First-principles data

* solution-phase reaction H2O + SiF3(SiH2OH) → SiHF3 + SiH2(OH)2 (solvent: water), undissociated molecules at 1 mol/L in pure water, no explicit solvent: PBE0-D3(BJ)/SMD//B3LYP-D4 (remark: checked against only a few measurements) Gibbs energy of reaction at 25 °C -110.0 kJ/mol
* solution-phase reaction H2O + Ge(SiH3)2(OSiH3)2 → Ge(OH)(SiH3)(OSiH3)2 + SiH4 (solvent: water), undissociated molecules at 1 mol/L in pure water, no explicit solvent: DLPNO-CCSD(T)/CBS//B3LYP-D4 plus ωB97M-V/SMD solvation (remark: checked against only a few measurements) Gibbs energy of reaction at 25 °C -37.1 kJ/mol
* solution-phase reaction H2O2 + SiH2(GeH3)2 → H2O + SiH2(GeH3)(OGeH3) (solvent: water), undissociated molecules at 1 mol/L in pure water, no explicit solvent: r²SCAN-D4/SMD//B3LYP-D4 (remark: checked against only a few measurements) Gibbs energy of reaction at 25 °C -407.6 kJ/mol
* solution-phase reaction HF + SiF2(SiH3)2 → SiF3(SiH3) + SiH4 (solvent: water), undissociated molecules at 1 mol/L in pure water, no explicit solvent: PBE0-D3(BJ)/SMD//B3LYP-D4 (remark: checked against only a few measurements; the continuum hydrates HF too weakly) Gibbs energy of reaction at 25 °C -135.7 kJ/mol
* solution-phase reaction HF + Si(SiH3)4 → SiF(SiH3)3 + SiH4 (solvent: water), undissociated molecules at 1 mol/L in pure water, no explicit solvent: PBE0-D3(BJ)/SMD//B3LYP-D4 (remark: checked against only a few measurements; the continuum hydrates HF too weakly) Gibbs energy of reaction at 25 °C -54.5 kJ/mol
* solution-phase reaction SiF3(CH2CH2SiH3) + H2O → SiH3(CH2CH3) + SiF3(OH) (solvent: water), undissociated molecules at 1 mol/L in pure water, no explicit solvent: r²SCAN-D4/SMD//B3LYP-D4 (remark: checked against only a few measurements) Gibbs energy of reaction at 25 °C -98.2 kJ/mol
* aqueous reaction HF + H14OSi9 (SMILES O[Si]12[SiH2][SiH]3[SiH2][SiH]([SiH2][SiH]1[SiH2]3)[SiH2]2) → H15FOSi9 (SMILES O[Si]1(F)[SiH2][SiH]2[SiH2][SiH]([SiH3])[SiH2][SiH]1[SiH2]2), undissociated molecules at 1 mol/L in pure water, no explicit solvent: ωB97M-V/C-PCM//B3LYP-D4 (remark: checked against only a few measurements) Gibbs energy of reaction at 25 °C -105.2 kJ/mol
* the aqueous reaction HF + H7F2N3Si3 (SMILES F[Si]1(F)N[SiH2]N[SiH2]N1) → SiF3(NHSiH2NHSiH2NH2), undissociated molecules at 1 mol/L in pure water, no explicit solvent: DLPNO-CCSD(T)/CBS//B3LYP-D4 plus ωB97M-V/SMD solvation (remark: checked against only a few measurements; the continuum hydrates HF too weakly) Gibbs energy of reaction at 25 °C -40.2 kJ/mol